{"compound": "orthorhombic AlCoTa", "space_group": "Cmcm", "method": "r²SCAN", "sizes of spin moments (with spin-orbit coupling, Co) [μB]": 1.13}
{"compound": "monoclinic CaF8LiPu", "space_group": "C2", "method": "r²SCAN", "sizes of spin moments (with spin-orbit coupling, Pu) [μB]": 2.53, "net spin moment (with spin-orbit coupling) [μB per formula unit]": 2.85}
{"compound": "hexagonal FeGa3Sn2Y3", "space_group": "P-62m", "method": "r²SCAN", "sizes of spin moments (with spin-orbit coupling, Fe) [μB]": 2.19}
{"compound": "monoclinic Ca2O6PtRu", "space_group": "C2/m", "method": "r²SCAN", "sizes of spin moments (with spin-orbit coupling, Ru) [μB]": 1.12}